Simulation summary

an antiparallel bilayer of CdI2-type CaCl2 in AbC AcB stacking, sites lettered from the bottom, anions in capitals | r2SCAN+rVV10 (remark: not checked against measurements) | valence-band maximum (VBM) energy referenced to the upper vacuum level, at a fraction 0.19 of the path from Γ to K: -8.449 eV | layer-resolved VBM weight (layer 1, numbered bottom to top): 43 % | layer-resolved VBM weight (layer 2, numbered bottom to top): 57 % | vacuum-aligned CBM at M (top-side vacuum reference): -2.352 eV | fraction of the CBM probability density in layer 1 from the bottom: 75 % | fraction of the CBM probability density in layer 2 from the bottom: 25 %
adatom–rest-atom Si(111)(2×2) dosed from the pristine state to 5.9 adsorbed HCl per nm², removal of one surface atom as SiCl3(g), 1.53 nm² cell | RPBE//r2SCAN+rVV10 (remark: not checked against measurements; a rebuilt layer, which a real surface needn't reach; an upper bound) | energy of removal at the most favourable site found, using surface ligands where any are needed: 2.12 eV
zinc-blende silicon carbide, Pt-on-Si substitution, net spin 1 μB at charge +1 and 2 μB at charge 0 | DD-r2SCAN (remark: the spin is unsure) | mass-weighted displacement ΔQ between charge states +1 and 0: 0.74 amu^½ Å | largest shift in atomic position between the relaxed +1 and 0 charge states: 0.06 Å
α-Al2O3 [R-3c], Pt migration by the interstitial mechanism, path: the lowest for long-range travel, charge 0 | HSE06 (remark: depends on the cell's size; a rival form or path lies close; not checked against measurements) | lowest principal component of the activation elastic dipole tensor, transition state minus the orientation average of the ground state (positive if the crystal expands): -4.9 eV | ΔP2 (ΔP1 ≤ ΔP2 ≤ ΔP3), principal values of the saddle-point elastic dipole minus the orientation-averaged ground-state dipole, positive = expansive: -2.8 eV | largest eigenvalue of ΔPij = Pij(saddle) − ⟨Pij(ground state)⟩ averaged over orientations (positive for lattice expansion): 5.4 eV
clean m-ZrO2(-111), surface O atom (bonded to 3 Zr, and to Si of the adsorbate; 0.7 Å below the adsorbate-free surface's top heavy atom) beside intact adsorbed SiH2(NEt2)2, coverage 0.75 per nm² | HSE06 ΔSCF on r2SCAN+rVV10 geometries (remark: its lab check passed, but had no case like this) | BE(O 1s) relative to E_vac of the surface prior to adsorption (single-line experimental calibration): 535.81 eV | binding energy offset of the oxygen 1s photoemission peak from the substrate's own peak: 0.64 eV
amorphous indium gallium zinc oxide with an atomic ratio of In:Ga:Zn = 4:2:3, O atom (bonded to 2 In and 2 Zn; 3.59 Å from the defect) at an O vacancy with one H 2.2 Å away (charge -1; as H on metal; the missing O was bonded to 2 In and 2 Ga; the metals nearest to the vacant site are In at 1.5 Å, Zn at 1.7 Å, In at 2.3 Å, Ga at 2.8 Å and Ga at 3.7 Å) | HSE06 on r2SCAN geometries (remark: such values missed their lab check; a learned potential made the glass; metals trap two of the electrons, and in HSE06 such forms are almost never as stable as charge +1) | ¹⁷O QCC (C_Q): -2.27 MHz
bare (110) surface of GaAs, etch step (*As)2(*AsH)GaCl → the surface without it + GaCl(g) (GaCl leaving; once the site has reacted with 1 HCl), 1.35 nm² cell | r2SCAN+rVV10 (remark: not checked against measurements) | reaction energy to separated products: 2.89 eV | energy required to desorb the volatile reaction product: 1.17 eV
tetragonal strontium titanate [No. 140], Pt-on-Ti substitution, net spin 1 μB at charge +1 and 0 μB at charge 0 | r2SCAN + one-dimensional multiphonon theory with HSE06 coupling (remark: depends on the cell's size; may include a distortion of the host itself; from an extrapolated curve; such values missed their lab check badly, and real capture can be far faster) | hole capture cross-section σp at 300 K via direct multiphonon emission, defect charge q = 0 before capture: 7.2e-17 cm²
α-quartz silica [No. 154], S-on-O substitution adjacent to a S-on-O substitution, charge +1, spin 1/2, about C2 symmetry, nucleus: S with 2 Si at 2.13 to 2.15 Å, part of the defect and with the most spin, mean of 2 alike | r2SCAN on HSE06 geometries | ³³S nuclear quadrupole coupling constant: 14.3 MHz | atomic spin population (Voronoi partitioning): 0.436 electrons
a Ge dangling bond (backed by two Ge and one O) near the interface of Al2O3 on Ge(001), 0.3 Å into the Ge from interface 2, the lower (001) face of Ge against Al2O3, total charge 0, reaction: Ge• + HF → Ge-F + H | RPBE (remark: one path at one site in one model; not checked against measurements) | reaction energy for infinitely separated reactants and products: 2.32 eV
(111) face of bare rhodium, ordered monolayer of the sulfonic acid C4H10O3S (R-SO3H → RSO3* + ½ H2, R = butyl) | optB88-vdW on rev-vdW-DF2 geometries (remark: this kind of calculation missed its lab check) | most stable coverage by energy per molecule (among 3.22, 4.02 and 4.6): 4.60 molecules/nm²
hydroxylated monoclinic HfO2(-111), with 2.3 terminal OH and 2.3 bridging OH per nm², band of the antisymmetric C-H stretch of CH2 bonded to two C (mixed with the antisymmetric C-H stretch of CH2 bonded to C and Si; one mode per cell) at the reacting site after the step O-H* + Si(nPr)Cl3 → O-Si(nPr)Cl2* + HCl, 1.3 nm² cell | r2SCAN+rVV10 (remark: such values missed their lab check in r2SCAN+rVV10; the product may have lower forms) | harmonic normal-mode frequency: 3041 cm⁻¹ | 0→1 transition wavenumber (Morse oscillator estimate): 2911 cm⁻¹ | harmonic band position after H → D exchange: 2253 cm⁻¹
the reaction Ir(cod)(Cp)* → Ir(cyclo[CCH2CH2CHCHCH2CH2CH])(Cp)* + H* on Ir(111) precovered with 5.6 CO per nm², 1.61 nm² cell, cod: 1,5-cyclooctadiene | optB88-vdW//rev-vdW-DF2 (remark: the same calculation in rev-vdW-DF2 missed its lab check on clean surfaces' barriers) | barrier height from the adsorbed reactant to the transition state: 0.86 eV | TS energy shift, covered minus clean surface, gas-referenced: 0.22 eV
β-gallium oxide, In-on-Ga substitution adjacent to an O monovacancy, charge +1, spin 1/2, on the Ga site with 4 O at a mean 1.84 Å and the O site with 3 Ga at a mean 1.91 Å, about Cs symmetry, nucleus: Ga with 4 O at 1.82 to 1.92 Å, 5.6 Å from the atom with the most spin | PBEsol on HSE06 geometries (remark: this charge is never the stable one) | ⁶⁹Ga nuclear quadrupole coupling eQV_zz/h: 23.3 MHz | atomic spin population (Voronoi partitioning): 0.004 electrons
bixbyite indium oxide, indium–oxygen divacancy, on the In site with 6 O neighbours at a mean 2.19 Å, net spin 1 μB at charge 0 and 0 μB at charge -1 | HISS (remark: one charge is never the lowest (negative U); such values missed their lab check) | Eem for electron capture at q = 0 (vertical, if radiative): 0.27 eV | vertical photoionization energy for electron emission from charge state -1: 2.88 eV
[TeO(C2H5NO2)(OH)2] (solvent: water), seesaw, singlet, ligand bound by 1 carboxyl O, protonated at amine N; ligand, in any protonation state: glycinate | B3LYP-D4/C-PCM with no outer waters | O–H bond length for the most positively charged H: 0.975 Å | ZPVE: 290.5 kJ/mol | tellurium coordination number (CN): 4